rhodium aluminide [Pm3̄m, no. 221], Cu solute, rich limits from the elemental reference phases or the onset of spontaneous vacancy formation, neglecting secondary compound phases by r2SCAN meta-GGA (remark: this method missed its lab check; this route is in doubt) => equilibrium activation energy Q for diffusion via Rh vacancies in the Rh-rich limit, measured from its lowest-energy site 7.88 eV, activation energy for Rh-vacancy-mediated diffusion at equilibrium under Al-rich conditions, referenced to the most stable site 3.47 eV